compound; symmetry; case; method; remark; result
trigonal Ni₂AuIn₂; P3m1, No. 156; -; DFT (PBEsol); -; density of states within about 0.4 eV of the Fermi level 0.566 states/eV per atom
hexagonal RhCo₄; P-6m2, No. 187; zinc atom occupying a cobalt lattice site (site 4 of 5), 12.5% Zn doping; r2SCAN meta-GGA; -; "density of states within about 0.4 eV of the Fermi level 0.708 states/eV per atom; spin polarisation near the Fermi level -49.35 %; net spin moment of the cell 14.15 μB; largest spin moment on one atom 2.100 μB"
tetragonal HfTa₅Ag₂; P-4m2, No. 115; -; r2SCAN+SOC; -; density of states within about 0.4 eV of the Fermi level 0.953 states/eV per atom
RhPd3Te6; R3; -; DFT (PBEsol); -; density of states within about 0.4 eV of the Fermi level 0.546 states/eV per atom
monoclinic Ti₃Ta₃Ge₄; C2, No. 5; -; N12; -; density of states within about 0.4 eV of the Fermi level 0.428 states/eV per atom
Ti3Nb13; Amm2; Mo substituting for Ti (next to 12 Nb and 2 Ti), 1 in 6; r2SCAN+SOC; -; density of states within about 0.4 eV of the Fermi level 1.379 states/eV per atom
tetragonal SrCoGa₅; P4/mmm, No. 123; hafnium atom occupying a strontium lattice site, 1 out of 4; HSE12s; -; density of states within about 0.4 eV of the Fermi level 0.280 states/eV per atom
Y6SbP2S3; P-1; Cl substituting for S (site 2 of 2), 1 in 9; rev-vdW-DF2; -; density of states within about 0.4 eV of the Fermi level 0.338 states/eV per atom
Hf6MnAs2; P-62m; -; r2SCAN meta-GGA; -; "density of states within about 0.4 eV of the Fermi level 0.620 states/eV per atom; spin polarisation near the Fermi level -3.77 %; largest spin moment on one atom 1.921 μB"
orthorhombic Sc₄AsTe₃; Cmmm, No. 65; -; DFT-LDA; -; density of states within about 0.4 eV of the Fermi level 0.597 states/eV per atom
tetragonal Ba₅Ge₂Bi; I4/mcm, No. 140; neutral barium interstitial, calculated in a cell of 32 atoms; r2SCAN meta-GGA; -; density of states within about 0.4 eV of the Fermi level 0.643 states/eV per atom
hexagonal Zr₄NiC₃; P6₃/mmc, No. 194; chlorine atom occupying a carbon lattice site (site 1 of 2), 1 out of 18; r2SCAN meta-GGA; -; density of states within about 0.4 eV of the Fermi level 0.341 states/eV per atom
cubic PdRh₂Se₄; Fd-3m, No. 227; ruthenium atom occupying a rhodium lattice site, 25% Ru doping; DFT (PBEsol); -; density of states within about 0.4 eV of the Fermi level 0.587 states/eV per atom
Ta2NbN3; Amm2; -; DFT-LDA; doubtful: the average over energy may be far from the value at the Fermi level itself, and can even change the other way; density of states within about 0.4 eV of the Fermi level 0.113 states/eV per atom
tetragonal La₂ScPt₃Si₄; P-4m2, No. 115; neutral vacancy on the lanthanum sublattice, calculated in a cell of 30 atoms; mBEEF; -; density of states within about 0.4 eV of the Fermi level 0.461 states/eV per atom
La2Zn4SnGe3; P-4m2; neutral Sn-on-Ge antisite (4-fold site), 30-atom cell; rev-vdW-DF2; -; density of states within about 0.4 eV of the Fermi level 0.431 states/eV per atom
rhombohedral Hf₄Zr₃C₇; R-3m, No. 166; neutral vacancy on the zirconium sublattice (site 2 of 2), calculated in a cell of 42 atoms; TM; -; density of states within about 0.4 eV of the Fermi level 0.277 states/eV per atom
fluorite-type AuIn₂; -; silver atom occupying an indium lattice site, 3.12% Ag doping; MVS; doubtful; density of states within about 0.4 eV of the Fermi level 0.346 states/eV per atom
YPd3AuB; P6/mmm; Hf substituting for Y (18-fold site), 1 in 6; r2SCAN meta-GGA; -; density of states within about 0.4 eV of the Fermi level 0.405 states/eV per atom
monoclinic AgCuNiSn; P2₁/m, No. 11; -; DFT (PBEsol); -; density of states within about 0.4 eV of the Fermi level 0.387 states/eV per atom
tetragonal BaYIn₂; P4/mmm, No. 123; neutral yttrium-on-indium antisite defect, calculated in a cell of 32 atoms; rev-vdW-DF2; -; density of states within about 0.4 eV of the Fermi level 0.820 states/eV per atom
tetragonal ScPtPd₂; P4/mmm, No. 123; neutral platinum-on-palladium antisite defect, calculated in a cell of 32 atoms; DFT (PBEsol); -; density of states within about 0.4 eV of the Fermi level 0.711 states/eV per atom
tetragonal La₂Ir₃PdAl₄; P-4m2, No. 115; cadmium atom occupying a palladium lattice site, 1 out of 4; TM; -; density of states within about 0.4 eV of the Fermi level 0.678 states/eV per atom
orthorhombic Sc₄B₇C; Pmm2, No. 25; dopant pair: middle; r2SCAN meta-GGA; -; "density of states within about 0.4 eV of the Fermi level 0.259 states/eV per atom; interaction energy of the pair (negative for attraction) 0.105 eV"